Simulation summary

We ran DFT-HSE06 on AlSrLiSb2 in P3m1, trigonal and found that its calculated Eg (direct) is 0.44 eV.
When AuLi3Se2 in Ibam, orthorhombic is calculated with DFT-r2SCAN, the mean atomic volume is 19.5 Å^3/atom.
We ran DFT-r2SCAN on GaLiSi in F-43m, cubic and found that its magnetic moment is 0.00 μB/atom.
When WHf3N3 in P4/nmm, tetragonal is calculated with DFT-r2SCAN, the mean atomic volume is 12.3 Å^3/atom.
When EuAu2Si2 in I4/mmm is calculated with DFT-r2SCAN, the volumetric mass density is 10.40 g/cm3, the energy relative to competing phases is -49 meV atom⁻¹, the cohesive energy per atom is 4.26 eV/atom and the DOS at the Fermi level is 0.50 per eV per atom.
When beryllium carbonate in Ama2, orthorhombic is calculated with DFT-PBE, the volumetric mass density is 2.15 g/cm3 and the cohesive energy per atom is 6.12 eV/atom.
When ZnNa2S2 in I-42d, tetragonal is calculated with r2SCAN+rVV10, the volumetric mass density is 2.93 g/cm3, the energy relative to competing phases is 22 meV atom⁻¹ and the cohesive energy per atom is 3.18 eV/atom.
When Cu2FeI4 in I-42m is calculated with a test of r2SCAN+rVV10's magnetic order (no splitting calculated), the HSE06-calculated average altermagnetic (AM) splitting of opposite-spin bands is 0.000 eV.
When CuTlS in Pnma, orthorhombic is calculated with DFT-HSE06, the calculated Eg (direct) is 0.85 eV.
When ThBa2Se6 in I4_1/amd, tetragonal is calculated with r2SCAN+rVV10, the mean atomic volume is 29.7 Å^3/atom.
When BiPd4Sb12 in P1, triclinic is calculated with DFT-r2SCAN, the mean atomic volume is 25.6 Å^3/atom.
When EuVO4 in I41/amd is calculated with r2SCAN+rVV10, the mean atomic volume is 13.8 Å^3/atom.